Computed values

Neutral interstitial H (H<sub>i</sub>) in tetragonal Al<sub>4</sub>CuPt (space group P4/mmm, No. 123) (24-atom cell) was studied in DFT (PBEsol), where its displacement d<sub>max</sub> of the most displaced host atom equals 0.062 Å. Neutral interstitial O (O<sub>i</sub>) in face-centered cubic K (27-atom cell) was studied in DFT (PBEsol), where its displacement d<sub>max</sub> of the most displaced host atom equals 0.634 Å. Within DFT (PBE), a neutral native O interstitial (O<sub>i</sub>) in monoclinic ordered Ge<sub>0.25</sub>Si<sub>0.75</sub>O<sub>2</sub> (space group C2, No. 5) (24-atom cell) is found to have a displacement d<sub>max</sub> of the most displaced host atom of 0.828 Å. Within DFT (PBE), a neutral Li interstitial in cubic ZrO2 (space group Fm-3m) (24-atom cell) is found to have a displacement d<sub>max</sub> of the most displaced host atom of 0.084 Å. Within DFT (PBEsol), a neutral vacancy on the O sublattice (VO) (site 4 of 4) in tetragonal ordered Hf<sub>0.25</sub>Zr<sub>0.75</sub>O<sub>2</sub> (space group P-4m2, No. 115) (48-atom cell) is found to have a displacement d<sub>max</sub> of the most displaced host atom of 0.089 Å. Neutral interstitial Li (Li<sub>i</sub>) in hexagonal NiAuO<sub>2</sub> (space group P6<sub>3</sub>/mmc, No. 194) (32-atom cell) was studied in DFT (PBEsol), where its displacement d<sub>max</sub> of the most displaced host atom equals 0.092 Å. Within DFT (PBE), a neutral native Fe interstitial (Fe<sub>i</sub>) in rhombohedral AlFe<sub>2</sub>BiO<sub>6</sub> (space group R3, No. 146) (40-atom cell) is found to have a displacement d<sub>max</sub> of the most displaced host atom of 0.395 Å. Within r2SCAN meta-GGA, neutral interstitial O (O<sub>i</sub>) in tetragonal Ga<sub>3</sub>PtY (space group I-4m2, No. 119) (25-atom cell) is found to have a displacement d<sub>max</sub> of the most displaced host atom of 0.250 Å. Within DFT (PBEsol), a neutral Cu interstitial in chalcopyrite CuGaS2 (space group I-42d) (32-atom cell) is found to have a displacement d<sub>max</sub> of the most displaced host atom of 0.201 Å. A neutral H interstitial in Ge3Si3N8 (space group P-6) (28-atom cell) was studied in DFT (PBE), where its displacement d<sub>max</sub> of the most displaced host atom equals 0.600 Å. Within DFT-LDA, neutral interstitial H (H<sub>i</sub>) in tetragonal TaNaO<sub>3</sub> (30-atom cell) is found to have a displacement d<sub>max</sub> of the most displaced host atom of 0.520 Å. A neutral O vacancy (site 1 of 6) in Hf3ZrO8 (space group Amm2) (24-atom cell) was studied in DFT (PBE), where its displacement d<sub>max</sub> of the most displaced host atom equals 0.109 Å. Within PBE+D3(BJ), a neutral native Hf interstitial (Hf<sub>i</sub>) in trigonal ordered Hf<sub>0.5</sub>Ti<sub>0.5</sub>Se<sub>2</sub> (space group P-3m1, No. 164) (24-atom cell) is found to have a displacement d<sub>max</sub> of the most displaced host atom of 0.159 Å. Within DFT (PBEsol), a neutral N interstitial in Ge2SiN4 (space group Cc) (28-atom cell) is found to have a displacement d<sub>max</sub> of the most displaced host atom of 0.898 Å. A neutral vacancy on the As sublattice (VAs) (6-fold site) in monoclinic SnK<sub>5</sub>As<sub>3</sub> (space group P2<sub>1</sub>/c, No. 14) (36-atom cell) was studied in r2SCAN meta-GGA, where its displacement d<sub>max</sub> of the most displaced host atom equals 0.381 Å. Within DFT (PBE), neutral interstitial H (H<sub>i</sub>) in rhombohedral SnPbSSe (space group R3m, No. 160) (28-atom cell) is found to have a displacement d<sub>max</sub> of the most displaced host atom of 0.461 Å. Within DFT (PBE), a neutral O interstitial in ZnGeN2 (space group R-3m) (28-atom cell) is found to have a displacement d<sub>max</sub> of the most displaced host atom of 0.380 Å. Within r2SCAN+D3(BJ), a neutral F interstitial in ZrSSe (space group P3m1) (27-atom cell) is found to have a displacement d<sub>max</sub> of the most displaced host atom of 0.889 Å. Within r2SCAN+rVV10, a neutral native N interstitial (N<sub>i</sub>) in hexagonal BN (space group P-6m2, No. 187) (36-atom cell) is found to have a displacement d<sub>max</sub> of the most displaced host atom of 0.759 Å. Within DFT (PBEsol), neutral interstitial H (H<sub>i</sub>) in trigonal HgCdMgS<sub>3</sub> (space group P3m1, No. 156) (24-atom cell) is found to have a displacement d<sub>max</sub> of the most displaced host atom of 0.673 Å. A neutral H interstitial in Hg4STe3 (space group Pmm2) (32-atom cell) was studied in DFT (PBEsol), where its displacement d<sub>max</sub> of the most displaced host atom equals 0.842 Å. Within r2SCAN meta-GGA, a neutral vacancy on the O sublattice (VO) (next to 1 W) in orthorhombic WO<sub>3</sub> (space group Cmcm, No. 63) (32-atom cell) is found to have a displacement d<sub>max</sub> of the most displaced host atom of 0.416 Å. Within r2SCAN meta-GGA, a neutral native Ru interstitial (Ru<sub>i</sub>) in η-Ru<sub>2</sub>Zr<sub>4</sub>N (28-atom cell) is found to have a displacement d<sub>max</sub> of the most displaced host atom of 0.984 Å. Within DFT (PBEsol), a neutral O interstitial in NiAs-type SnCu (space group P63/mmc) (32-atom cell) is found to have a displacement d<sub>max</sub> of the most displaced host atom of 0.378 Å. Within PBE+D3(BJ), a neutral Sn interstitial in NbSnS4 (space group P2/m) (24-atom cell) is found to have a displacement d<sub>max</sub> of the most displaced host atom of 0.578 Å. Neutral interstitial N (N<sub>i</sub>) in trigonal ordered W<sub>0.75</sub>Mo<sub>0.25</sub>B<sub>2</sub> (space group P3m1, No. 156) (48-atom cell) was studied in DFT (PBE), where its displacement d<sub>max</sub> of the most displaced host atom equals 0.353 Å. A neutral As interstitial in GaAs (space group I-4m2) (under -3% of biaxial strain in the (001) plane, 32-atom cell) was studied in DFT (PBEsol), where its displacement d<sub>max</sub> of the most displaced host atom equals 0.908 Å. Within r2SCAN meta-GGA, a neutral C antisite on the Pb site (CPb) (next to 2 C) in tetragonal Pb<sub>4</sub>C<sub>3</sub>Ge (space group P-4m2, No. 115) (32-atom cell) is found to have a displacement d<sub>max</sub> of the most displaced host atom of 0.652 Å. Neutral interstitial O (O<sub>i</sub>) in AlB2-type YB<sub>2</sub> (space group P6/mmm, No. 191) (24-atom cell) was studied in DFT (PBE), where its displacement d<sub>max</sub> of the most displaced host atom equals 0.435 Å. Within rVV10, a neutral O interstitial in TaMoSe3Te (space group P3m1) (24-atom cell) is found to have a displacement d<sub>max</sub> of the most displaced host atom of 0.124 Å. A neutral Si interstitial in Pt2GeSi (space group Pm) (32-atom cell) was studied in r2SCAN meta-GGA, where its displacement d<sub>max</sub> of the most displaced host atom equals 1.567 Å. A neutral native Si interstitial (Si<sub>i</sub>) in Si-I (54-atom cell) was studied in DFT (PBEsol), where its displacement d<sub>max</sub> of the most displaced host atom equals 0.112 Å.